PBEsol gives Ru_i migration in sapphire (aluminium oxide) (path: the lowest for long-range travel within one plane, charge +1) (remark: not checked against measurements) a migration barrier of 2.71 eV.